Computed values

[r2SCAN] RhMn11Se12 (C2/m): volume per atom = 20 Å³ per atom